Within HSE06-D3//r²SCAN+rVV10, HNEt2 adsorbed on hydroxylated monoclinic ZrO2(-111), with 4.5 bridging OH per nm² (0.75 intact molecules per nm²) (remark: not checked against measurements) is found to have an adsorption energy (negative if bound) of -1.40 eV.
The reaction Si-C + NH3 → Si-NH2 + H-C of one molecule with one Si-C bond in amorphous silicon oxycarbide with 9% C and no H (modelled as Si42C10O64) (at one 1.96 Å bond picked for a low product, with the attacked Si bonded to 3 O and 1 C, and the leaving C to 4 Si at angles of 105°, 106° and 127° to the bond, in the product) was studied in r²SCAN+rVV10 (remark: the glass is a bond-switching model), where its distance from the attacked Si to the leaving C equals 3.79 Å, its distance from the attacked Si to the molecule's N equals 1.67 Å, its distance from the molecule's N to the transferred H equals 4.37 Å and its distance from the leaving C to the transferred H equals 1.10 Å.